Calculated properties

According to r2SCAN meta-GGA, a Li dopant on an In site in InP (indium(III) phosphide) (-2 charge state, Td symmetry) has a Li–P separation averaged over 4 neighbours of the defect's lithium atom (64-site supercell, single-k-point sampling) of 2.453 Å and a total magnetic moment (spin contribution) of 0 μ_B.